amorphous Ga-Zn oxide (Ga:Zn = 1:5), metal with a share of the trapped electrons at an O vacancy holding one H (charge -1; with two electrons trapped on metals); HSE06 on r2SCAN geometries (remark: such values missed their lab check; a learned potential made the glass; some sites may ionize in a larger cell; most sites are probably less stable than at charge +1); size of the quadrupole coupling C_Q of ⁷¹Ga (mean over 14 sites where that is Ga): 24.2 MHz; size of the quadrupole coupling C_Q of ⁷¹Ga (lowest of 14 sites where that is Ga): 12.8 MHz; size of the quadrupole coupling C_Q of ⁷¹Ga (highest of 14 sites where that is Ga): 36.9 MHz; scatter (1σ) of the size of the quadrupole coupling C_Q of ⁷¹Ga (over 14 sites where that is Ga): 6.4 MHz
amorphous GaZnO_x (Ga/Zn = 1/2), metal atom (of those within 4 Å) whose 1s level changes most at interstitial H (charge +1); HSE06 on r2SCAN geometries (remark: such values missed their lab check; a learned potential made the glass; most sites include a lasting rearrangement of the glass); size of the quadrupole coupling C_Q of ⁷¹Ga (mean over 10 sites where that is Ga): 16.7 MHz; size of the quadrupole coupling C_Q of ⁷¹Ga (lowest of 10 sites where that is Ga): 9.8 MHz; size of the quadrupole coupling C_Q of ⁷¹Ga (highest of 10 sites where that is Ga): 37.8 MHz; scatter (1σ) of the size of the quadrupole coupling C_Q of ⁷¹Ga (over 10 sites where that is Ga): 8.5 MHz
amorphous InGaO_x (In/Ga = 1/1), metal with a share of the trapped electrons at interstitial H (charge -1; with two electrons trapped on metals); LAK on r2SCAN geometries (remark: such values missed their lab check; a learned potential made the glass; some sites may ionize in a larger cell; most sites include a lasting rearrangement of the glass; most sites are probably less stable than at charge +1); size of the quadrupole coupling C_Q of ⁷¹Ga (mean over 11 sites where that is Ga): 19.6 MHz; size of the quadrupole coupling C_Q of ⁷¹Ga (lowest of 11 sites where that is Ga): 10.2 MHz; size of the quadrupole coupling C_Q of ⁷¹Ga (highest of 11 sites where that is Ga): 31.1 MHz; scatter (1σ) of the size of the quadrupole coupling C_Q of ⁷¹Ga (over 11 sites where that is Ga): 6.6 MHz
amorphous Ga-Zn oxide (Ga:Zn = 1:1), nearest metal to an H on metal at an O vacancy holding one H (charge +1); HSE06 on r2SCAN geometries (remark: such values missed their lab check; a learned potential made the glass); size of the quadrupole coupling C_Q of ⁷¹Ga (mean over 14 sites where that is Ga): 17.7 MHz; size of the quadrupole coupling C_Q of ⁷¹Ga (lowest of 14 sites where that is Ga): 9.8 MHz; size of the quadrupole coupling C_Q of ⁷¹Ga (highest of 14 sites where that is Ga): 31.4 MHz; scatter (1σ) of the size of the quadrupole coupling C_Q of ⁷¹Ga (over 14 sites where that is Ga): 5.9 MHz